Crystal & Symmetry & Case & Method & Ionization potential [eV] \\
\hline
CdCo2F6 & P-31m & (10-10) surface, 4.5 Å film & r²SCAN+rVV10 & 5.64 \\
(100) orthorhombic B$_2$NP surface & No. 31 & 4.3 Å film & MS0 & 6.14 \\